First-principles data

clean (110) surface of tungsten, reaction Hf(NMe2)4 → C8H23HfN4* + H* (by C-H scission; Hf(NMe2)4 = tetrakis(dimethylamido)hafnium) at a full inhibitor layer of pentanenitrile (bound by BuCN → C5H8N* + ½ H2; 2.7 per nm²), surface cell area 1.48 nm² / r2SCAN+rVV10 / interatomic distance between the reacting carbon and hydrogen atoms at the transition state 1.79 Å / interatomic distance between the reacting hydrogen and tungsten atoms at the transition state 2.00 Å / interatomic distance between the reacting carbon and tungsten atoms at the transition state 3.26 Å
clean (0001) surface of ruthenium, reaction Ru(tmm)(CO)3 → C7H5O3Ru* + H* (by C-H scission; Ru(tmm)(CO)3 = tricarbonyl(trimethylenemethane)ruthenium) at a full inhibitor layer of FC6H4NH2 (bound by FC6H4NH2 → C6H5NF* + ½ H2; 2.5 per nm²), less one molecule per cell,, surface cell area 1.57 nm² / r2SCAN+rVV10 / interatomic distance between the reacting carbon and hydrogen atoms at the transition state 1.54 Å / interatomic distance between the reacting hydrogen and ruthenium atoms at the transition state 1.63 Å / interatomic distance between the reacting carbon and ruthenium atoms at the transition state 2.08 Å